First-principles data

PBEsol+SOC gives a neutral Au-on-Nb antisite (AuNb) in Au2Nb [I4/mmm] (27-atom cell) a density of states within about 0.4 eV of the Fermi energy of 0.663 states/eV per atom.

optB86b-vdW gives RuFeP2 [Pmc21] a density of states within about 0.4 eV of the Fermi energy of 0.486 states/eV per atom, a degree of spin polarisation around E_F of -9.64 % and a largest atomic spin magnetic moment of 0.153 Bohr magnetons.

optB88-vdW predicts that Li incorporated on the Mg sublattice (LiMg) in RhMg2 [I4/mcm] (1 in 16) has a density of states within about 0.4 eV of the Fermi energy of 0.447 states/eV per atom.

DFT-r2SCAN predicts that BiAg3Au4 [Pmma] (remark: doubtful) has a density of states within about 0.4 eV of the Fermi energy of 0.263 states/eV per atom.

DFT-r2SCAN gives a neutral W vacancy defect (Va_{W}) in W4VO12 [I4/mmm] (34-atom cell) a density of states within about 0.4 eV of the Fermi energy of 0.214 states/eV per atom and a degree of spin polarisation around E_F of 16.88 %.

HISS predicts that AgPt2Mo9 [P2/m] has a density of states within about 0.4 eV of the Fermi energy of 0.553 states/eV per atom.

DFT-PBEsol predicts that HfSc3 [Pmmn] has a density of states within about 0.4 eV of the Fermi energy of 1.479 states/eV per atom, a shear modulus (VRH average) of 40.62 GPa, an E_VRH of 102.0 GPa, a highest Γ-point phonon frequency of the simulation cell of 217.4 cm-1, a Poisson's ratio (Hill) of 0.256 and a longitudinal acoustic velocity (polycrystalline average) of 4.660 km s⁻¹.

TASK predicts that Pd6Ba2BAs [C2/m] has a density of states within about 0.4 eV of the Fermi energy of 0.439 states/eV per atom.

HSEsol predicts that Pt substituting for Ni (site 1 of 3) in Co4Ni3Cu3 [P3m1] (16.7% Pt) has a density of states within about 0.4 eV of the Fermi energy of 0.419 states/eV per atom, a degree of spin polarisation around E_F of -46.54 %, a net spin magnetisation per cell of 19.95 Bohr magnetons and a largest atomic spin magnetic moment of 2.170 Bohr magnetons.

DFT-PBEsol predicts that C incorporated on the Sn sublattice (CSn) in Sn3Ge5 [P-43m] (8.33% C) has a density of states within about 0.4 eV of the Fermi energy of 0.109 states/eV per atom.

SOGGA gives Ca2Ga2Al5 [P4/mmm] a density of states within about 0.4 eV of the Fermi energy of 0.329 states/eV per atom.

DFT-PBEsol predicts that the neutral Ga self-interstitial (Ga_{i}) in GaIn3PSb3 [R3m] (32-atom cell) has a density of states within about 0.4 eV of the Fermi energy of 0.151 states/eV per atom.